Q: What does CCSD(T)//ωB97X-D3(BJ) give for the gas-phase dipolar dissociation SiH₃(NSi₂H₆) + e⁻ → SiH₃⁻ + NSi₂H₆⁺ (rearranged) + e⁻ (remark: not checked against measurements)?
A: The 0 K thermochemical limit for the reaction is 9.08 eV.